r2SCAN predicts that CaPr3Zn2 [P4/mmm, No. 123] has an average volume per atom of 30.2 Å3/atom.